Task: estimate the DFT (LDA) result for CoNi3SiGe (space group P-6m2).
Answer: energy of formation -0.43 eV per atom

Task: estimate the DFT (PBEsol) result for Nb6Au7 (space group R-3m, #166).
Answer: energy of formation 0.07 eV per atom

Task: estimate the DFT (LDA) result for Mn2IrO4 (space group Imma, #74) (ordered Imma structure with 46% unlike-atom pairs) (remark: not the ground state; doubtful: it includes the strain energy of another functional's geometry).
Answer: energy of formation -1.19 eV per atom

Q: What does SG4 give for Ca2Zn4AlGa3 (space group C222, #21)?
A: The energy of formation is -0.32 eV per atom.

Task: estimate the r²SCAN-L result for Hf4FeIr3 (space group I4/mmm, #139) (remark: doubtful: it includes the strain energy of another functional's geometry).
Answer: energy of formation -0.84 eV per atom

Task: estimate the SevenNet-l3i5 (machine-learned potential) result for Fe3Pt4Cu (space group P4/mmm, #123).
Answer: energy of formation -0.22 eV per atom

Task: estimate the DFT (PBEsol) result for Ca5Cd4Al (space group P4/mmm).
Answer: energy of formation -0.33 eV per atom

Q: What does BEEF-vdW give for Mn3Co (space group P-4m2, #115) (remark: doubtful: it includes the strain energy of another functional's geometry)?
A: The energy of formation is 0.06 eV per atom.

Task: estimate the OFR2 result for PdAg6 (space group R-3m, #166) (remark: doubtful: it includes the strain energy of another functional's geometry).
Answer: energy of formation 0.00 eV per atom

Q: What does MACE-MPA-0 (machine-learned potential) give for Ta5Nb (space group P-3m1, #164)?
A: The energy of formation is 0.00 eV per atom.

Task: estimate the PET-OMat-S (machine-learned potential) result for NbSn (space group I4/mmm, #139).
Answer: energy of formation -0.03 eV per atom

Q: What does DFT (r2SCAN) give for MgSn4S5 (space group I4/m, #87)?
A: The energy of formation is -0.63 eV per atom.